hydroxylated α-Al2O3(0001), with 15.3 bridging OH per nm², N atom (in a molecule with no bond to the surface; bonded to C and W; one of 2 alike) of intact adsorbed W(NtBu)2(NMe2)2, coverage 0.73 per nm²; r2SCAN+rVV10; internuclear distance of the nitrogen-carbon bond: 1.44 angstrom; internuclear distance of the nitrogen-tungsten bond: 1.77 angstrom; height relative to the topmost heavy atom of the surface before adsorption: 4.3 angstrom
pristine InP (110) facet, N atom (in C6H18N3Ti; bonded to 2 C and Ti, and to In of the surface) of the adsorbed product of the step Ti(NMe2)4 → Ti(NMe2)3* + NMe2*, 0.68 nm⁻² coverage; r2SCAN+rVV10 (remark: the product may have lower forms); internuclear distance of the nitrogen-carbon bond: 1.48 angstrom; internuclear distance of the nitrogen-titanium bond: 2.09 angstrom; adsorbate–substrate bond distance d(N–In): 2.42 angstrom; height relative to the topmost heavy atom of the surface before adsorption: 1.7 angstrom
monoclinic ZrO2(-111) hydroxylated to 4.5 bridged OH groups/nm², N atom (bonded to 2 C and Hf) of intact adsorbed HfCp(NMe2)3, 0.75 nm⁻² coverage; r2SCAN+rVV10 (remark: partly dissociated, with a bond stretched by over 18%; at best metastable, as a reacted form is lower; a bond of the surface opens); internuclear distance of the nitrogen-carbon bond: 1.45 angstrom; internuclear distance of the nitrogen-hafnium bond: 2.11 angstrom; height relative to the topmost heavy atom of the surface before adsorption: 3.4 angstrom
HfO2 (amorphous, 6.7 surface OH per nm²), N atom (bonded to 2 C and Si, and to Hf of the surface) of intact adsorbed SiH3(NEt2), 0.84 nm⁻² coverage; r2SCAN+rVV10 (remark: one small patch, and a learned potential made the glass); internuclear distance of the nitrogen-carbon bond: 1.49 angstrom; internuclear distance of the nitrogen-silicon bond: 1.78 angstrom; adsorbate–substrate bond distance d(N–Hf): 2.68 angstrom; height relative to the topmost heavy atom of the surface before adsorption: -0.8 angstrom
adsorbate-free Ir (111) facet, N atom (in a molecule with no bond to the surface; bonded to 2 C and Si) of intact adsorbed SiH3(NiPr2), 0.98 nm⁻² coverage; r2SCAN+rVV10 (remark: at best metastable, as a reacted form is lower); internuclear distance of the nitrogen-carbon bond: 1.47 angstrom; internuclear distance of the nitrogen-silicon bond: 1.72 angstrom; height relative to the topmost heavy atom of the surface before adsorption: 4.5 angstrom